1. 4H-SiC, O_{i}-H_{i} associate, net spin 1 μB at charge 0 and 0 μB at charge -1, in a metastable form at charge 0: HISS (remark: one charge is never the lowest (negative U); such barriers missed their lab check, and real ones can be far lower) classical capture barrier from the configuration-coordinate curves (electron capture at charge 0) 0.90 eV, Marcus capture barrier (electron capture at charge 0) 1.43 eV, classical capture barrier from the configuration-coordinate curves (hole capture at charge -1) 0.07 eV, Marcus capture barrier (hole capture at charge -1) 0.01 eV